Simulation summary

ScIn4N5 (I-4m2) | DFT-r2SCAN | density 6.183 g/cm³ | mean distance to the nearest neighbour 2.148 Å | lattice constant a 3.531 Å | lattice constant c 24.74 Å | mean distance from the In site to its 4 nearest neighbours 2.168 Å
HfWMo2Te8 (C2) | r2SCAN+rVV10 | density 8.148 g/cm³ | mean distance to the nearest neighbour 2.742 Å | lattice constant a 7.253 Å | lattice constant b 12.48 Å | lattice constant c 7.326 Å | β of the conventional cell 104.5 °